First-principles data

Calculations on Ga_Mo at the 71° mixed 1/2⟨111⟩ dislocation in molybdenum in Im-3m (b = 1/2⟨111⟩, line direction ⟨111⟩, slip plane (110), defect spacing of 8.1 Å along the line) with GGA-PBEsol yield a shortest interatomic distance to Ga in the bulk crystal of 2.74 Å and a Löwdin atomic charge on Ga (bulk) of -0.84 e.